DFT results

Q: What does r²SCAN+D3(BJ) give for RbAgIn2Br8 (P-1) (remark: doubtful: it includes the strain energy of another functional's geometry)?
A: The RbInBr₄–AgInBr₄ mixing energy (P21/c endmembers as reference) is 4.804 meV/atom.